GaHg2CuTe4 [I-4, no. 82] was studied in r2SCAN+rVV10, where its bulk modulus K equals 50 GPa.

Ti2HfB4 [Immm, no. 71] was studied in r2SCAN meta-GGA, where its bulk modulus K equals 231 GPa.

Within r2SCAN meta-GGA, Pt3Ir3V2 [Pm, no. 6] is found to have a bulk modulus K of 302 GPa.

Ir2V3Ti3 [Pmm2, no. 25] was studied in r2SCAN meta-GGA, where its bulk modulus K equals 208 GPa.

Within r2SCAN meta-GGA, ZnAuYLa [P4mm, no. 99] is found to have a bulk modulus K of 68 GPa.

Within r2SCAN meta-GGA, Zn4ScBa3 [P4/mmm, no. 123] is found to have a bulk modulus K of 31 GPa.

PdP2S6 [C2] was studied in r2SCAN+rVV10, where its bulk modulus K equals 30 GPa.

Ga4Nb2Sc [I4/mmm, no. 139] was studied in r2SCAN meta-GGA, where its bulk modulus K equals 130 GPa.